Calculated properties

[GGA-PBEsol] rhombohedral Sr3Ca3GeS8 (space group No. 166) (remark: doubtful): mean electronic relative permittivity = 5.375, long-wavelength refractive index (mean over directions) = 2.318
[LDA] hexagonal Zn2Sb (space group No. 194): energy of formation = 0.2 eV per atom
[HSE] Nb3WCN2 (space group Imm2): density of states within about 0.2 eV of the Fermi level = 0.280 states/eV per atom
[SCAN0] rhombohedral KN3 (space group No. 166): theoretical smallest direct gap = 6.651 eV
[r2SCAN+D3(BJ)] orthorhombic BaInZnGa2 (space group No. 22): density of states within about 0.4 eV of the Fermi level = 0.301 states/eV per atom
[TM] Cs2PuBr5Cl (space group Cm): net moment = 0.4 μB per atom
[MACE-MPA-0 (machine-learned potential)] orthorhombic Ti2MoAl5 (space group No. 25): volume = 16 Å³ per atom
[r²SCAN] Nb2CrZn (space group P4/mmm) (remark: doubtful): mean Fermi velocity = 3.589 10⁵ m/s
[rev-vdW-DF2] trigonal Ti2CN (space group No. 156): density of states within about 0.4 eV of the Fermi level = 0.317 states/eV per atom
[r²SCAN] trigonal Ga2AlP2As (space group No. 164), pressure: 6 GPa: lowest optical phonon at the zone centre (negative if imaginary) = 79.66 cm⁻¹
[optPBE-vdW] TiZnAl (space group P-6m2), on the lattice of TiZnGa: lowest optical phonon at the zone centre (negative if imaginary) = 101.2 cm⁻¹
[PET-OMAD-S (machine-learned potential)] cubic LaAgSn (space group No. 216): bulk modulus = 66 GPa